Computed values

crystal; symmetry; system; measured; theory; remark; result
tetragonal ordered Ge0.5Si0.5O2; P-421m; -; -; SevenNet-0+D3(BJ) (machine-learned potential); -; volume per atom 8.7 Å3/atom
orthorhombic YGaAlN3 (yttrium gallium aluminum nitride); Imm2; +2.4% equibiaxial strain in (001); -; HSE06@PBE; -; theoretical VBM–CBM gap 2.44 eV
trigonal MgCdZnS3 (magnesium cadmium zinc sulfide); P3m1; -; -; MACE-MPA-0 (machine-learned potential); without LO-TO splitting; highest optical phonon frequency at Γ 315 1/cm
trigonal ordered ZnS0.5Se0.5; P3m1; +2% equibiaxial strain in (0001); -; GGA-PBEsol; -; theoretical VBM–CBM gap 1.37 eV
orthorhombic Ta-Ti-Ru-Co compound TaTiRu2Co2; Imm2; -4.5% equibiaxial strain in (010); -; r²SCAN; -; "unit-cell edge length a 4.554 Å; lattice parameter b 5.219 Å; cell length c 6.606 Å; calculated density 11.61 g/cc; average nearest-neighbour interatomic distance 2.440 Å; smallest first-neighbour distance of ruthenium 2.379 Å"
trigonal TiO2 (titanium oxide); P3121; -; -; GGA-PBE; -; E − E_rutile 5.15 meV atom⁻¹
cubic Sn2ZrTiO6 (tin zirconium titanium oxide); Fm-3m; -; -; TPSS; -; theoretical VBM–CBM gap 1.77 eV
orthorhombic Fe-Pt-Pd compound Fe2PtPd; Pmm2; non-spin-polarized; -; GGA-PBE; doubtful: it includes the strain energy of another functional's geometry; energy relative to the ferromagnetically initialized state 660.8 meV per Fe atom
trigonal Cs2AuMnCl6 (cesium gold manganese chloride); P-3m1; at a pressure of 8 GPa; -; LAK; -; net magnetization 0.40 μ_B/atom
MoSSe; P-3m1; -; -; SCAN; -; theoretical direct band gap 1.679 eV
Cu3In2AlO6; C2/m; +3% biaxial strain in the (010) plane; -; GGA-PBEsol; doubtful; "hole effective mass (harmonic mean over directions) 1.305 mₑ; strain energy 21.40 meV atom⁻¹"
tetragonal ZrGeO4; I-4m2; +3% equibiaxial strain in (110); -; HSEsol; -; theoretical direct band gap 4.788 eV
monoclinic ZrO2; P21/c; +1% uniaxial strain along [001]; -; LDA; -; "maximum first-shell bond length around zirconium 2.234 Å; mean transverse strain ε_trans -0.191 %"
orthorhombic Cu6STe5; Pmm2; -; -; r²SCAN; -; D(E) averaged from about 0.4 eV below to about 0.4 eV above EF 0.466 states/eV per atom
trigonal Sr2SbNbTe6; P-3m1; -; -; GGA-PBEsol; -; volume per atom 33.9 Å3/atom
hexagonal MgO (magnesium oxide); P63mc; -; MgO (cubic, Fm-3m): formation enthalpy = -601 kJ/mol; SevenNet-0 (machine-learned potential); -; ΔHf -2.63 eV atom⁻¹
tetragonal Cu2CdTiS4 (copper cadmium titanium sulfide); I-42m; -2.25% equibiaxial strain in (110); -; r²SCAN; -; volume per atom 19.6 Å3/atom
tetragonal Mg2TiO4 (magnesium titanium oxide); P4122; -4.5% equibiaxial strain in (001); -; AM05; -; volume per atom 10.3 Å3/atom
AgMnVF6; C2; -; -; PBE+U; -; maximum atom-resolved spin moment 4.680 Bohr magnetons
tetragonal Ba8Sb4OH2; I4/mmm; -2.4% equibiaxial strain in (001); -; GGA-PBEsol; -; electron band mass 0.13 mₑ
orthorhombic InBPAs; P2221; -; -; LDA; -; theoretical VBM–CBM gap 0.00 eV
rhombohedral LiAlS2 (lithium aluminum sulfide); R3m; keeping the LiAlSe2 lattice; -; GW (G0W0 from PBE); -; theoretical VBM–CBM gap 2.94 eV
tetragonal MgCoNbO4 (magnesium cobalt niobium oxide); P4122; -; -; r²SCAN; -; maximum atom-resolved spin moment 2.560 Bohr magnetons
YSc2In3N6; P3m1; -; -; HSEsol; -; theoretical VBM–CBM gap 2.20 eV
tetragonal SrSc2Si2 (strontium scandium silicide); P4mm; -; -; GGA-PBE; -; volume per atom 31.8 Å3/atom
orthorhombic Ta3WC4 (tantalum tungsten carbide); Pmmm; -; -; vdW-DF-cx; -; ΔHf -0.47 eV atom⁻¹
NaAlSi2O6 jadeite; -; +1.5% biaxial strain in (001), no Poisson relaxation; -; r²SCAN; -; electron band mass 0.44 mₑ
HfTi3Si4; Pm; -2.4% uniaxial strain along [001]; -; MACE-MPA-0 (machine-learned potential); -; volume per atom 15.3 Å3/atom
Mn2FeNi; P4/mmm; +1% biaxial strain in the (100) plane; -; WC; doubtful; theoretical VBM–CBM gap 0.00 eV
wurtzite InN; P63mc; -0.5% biaxial strain in the (11-20) plane; -; GFN1-xTB (tight binding); -; softest optical mode frequency at q = 0 (negative if unstable) 67.42 1/cm
orthorhombic SrPbTiSnO6; Pmm2; +1.5% equibiaxial strain in (001); -; LDA; -; "unit-cell edge length a 5.640 Å; lattice parameter b 5.650 Å; cell length c 3.992 Å; calculated density 7.276 g/cc; average nearest-neighbour interatomic distance 2.056 Å; smallest first-neighbour distance of strontium 2.657 Å"
trigonal In2Ga2Se3Te; P3m1; -2.4% equibiaxial strain in (0001); -; r2SCAN+D3(BJ); -; "strain energy 10.53 meV atom⁻¹; average of the two in-plane principal stresses (tension taken as positive) -2.501 GPa"